Calculated properties

The (101) surface of Ti4CoGe3 (I4/mcm) (4.4 Å film) was studied in r²SCAN, where its mean nearest-neighbor separation equals 2.465 Å, its film thickness measured between the outermost atomic centers equals 3.047 Å and its separation of the closest pair of atoms equals 2.289 Å.
Within r²SCAN, the (100) surface of tetragonal CaMnFeSi2 (I-4m2) (slab thickness = 3.8 Å) (remark: doubtful) is found to have a net magnetization of 1.10 μB/atom.
Hf substituting for Sb in chalcostibite CuSbS2 (Pnma) (1 in 8) was studied in r²SCAN, where its a-axis lattice constant equals 6.124 Å, its lattice constant b equals 3.779 Å, its unit-cell edge length c equals 14.24 Å, its mean dopant–neighbour distance over the 3 closest atoms equals 2.504 Å and its volumetric strain based on volume per atom equals -1.935 %.
Pb_Si in tetragonal Nb3Si2 (P4/mbm) (on 1 of 12 sublattice sites) was studied in r²SCAN, where its energy of substitution equals 3.46 eV.
Within revTPSS, 1T-vanadium disulfide is found to have a density of states within about 0.4 eV of the Fermi energy of 0.568 states/eV per atom, a spin polarization around the Fermi energy of 26.29 % and a max. atomic spin moment ms of 0.803 Bohr magnetons.
V_Mg^0 (site 2 of 2) in monoclinic Mg3MoN4 (C2/m) (48 atoms per supercell) was studied in HSE06, where its computed largest Eg near the Fermi energy equals 2.093 eV, its computed gap between the highest occupied and lowest unoccupied levels equals 0.263 eV, its total magnetic moment per cell equals 2 Bohr magnetons and its max. atomic spin moment ms equals 0.476 Bohr magnetons.
The (10-10) surface of hexagonal La3RhAl3Sn2 (P-62m) (slab thickness = 19.3 Å) was studied in optPBE-vdW, where its electron work function equals 3.24 eV.
Within r²SCAN+D3(BJ), trigonal W2SSe2Te (P3m1) is found to have an a-axis lattice constant of 3.319 Å and a unit-cell edge length c of 13.20 Å.
Within HSE06, the (10-10) surface of TaAu5 (P-62m) (8.5 Å film) is found to have a density of states within about 0.2 eV of the Fermi energy of 0.503 states/eV per atom.
Within PBEsol, tetragonal FeNi2W (P4/mmm) (remark: doubtful: the cell and its end members may not have kept one structure) is found to have an alloy formation enthalpy from the Pm-3m parent compounds Fe3W and Ni3W of -123.4 meV/atom.
Within r²SCAN, a neutral Al-on-Ta antisite in Ta2Ru5Al3 (P-1) (30-atom cell) is found to have a density of states within about 0.4 eV of the Fermi energy of 0.424 states/eV per atom.
The (110) surface of monoclinic Ac2Cu2O5 (C2/m) (slab thickness = 7.8 Å) was studied in SG4, where its electron affinity χ equals 2.58 eV.